At the r²SCAN level, AgZn2Al (R-3m) shows a magnetization M of 0.00 μ_B/atom.
At the r²SCAN level, NaAu3O4 (#12) shows a magnetization M of 0.00 μ_B/atom.
According to r²SCAN, SiTeS (C2/m) has a magnetization M of 0.00 μ_B/atom.
At the r²SCAN level, Eu5Nb4O15 (#164) (remark: the magnetic order is undecided) shows a magnetization M of 0.29 μ_B/atom.
At the r²SCAN level, cristobalite-type BAsO4 (I-4) shows a magnetization M of 0.00 μ_B/atom.
At the r²SCAN+rVV10 level, LiMoS2 (#2) shows a magnetization M of 0.00 μ_B/atom.
At the HSE06 level, PtCrO4 (I41md) (remark: the magnetic order is undecided) shows a magnetization M of 0.33 μ_B/atom.
At the r²SCAN level, Ti2CrPd (#123) shows a magnetization M of 0.08 μ_B/atom.